Crystal, System, Theory, Remark, Result
amorphous Ga-Zn mixed oxide with a molar Ga-to-Zn ratio of 2:1, "O atom (bonded to 2 Ga and 1 Zn; 3.92 Å from the defect) at interstitial H (charge +1; as a hydroxyl; nearest metals Zn at 2.4 Å, Zn at 2.5 Å, Ga at 2.6 Å, Zn at 2.7 Å and Ga at 3.0 Å)", LAK on r2SCAN geometries, such values missed their lab check; a learned potential made the glass; includes a lasting rearrangement of the glass, ¹⁷O quadrupolar coupling constant C_Q 5.21 MHz
solid V(C11H16N)2 (C11H16N has SMILES CN1CCC(c2ccc[cH-]2)CC1), "molecular crystal, space group P1̄, Z = 2 in the primitive cell", rev-vdW-DF2, this method missed its lab check on differences between like compounds; this functional's sublimation energies depend on the pseudopotentials, "static sublimation energy without vibrational contributions 155.8 kJ mol⁻¹; sublimation enthalpy at 298 K, estimated as the static lattice energy magnitude minus 2RT 150.8 kJ mol⁻¹; intermolecular cohesive energy (molecules fixed in their crystal conformation) 164.8 kJ mol⁻¹; negative of the monomer deformation energy in the crystal (−E_def) -9.0 kJ mol⁻¹"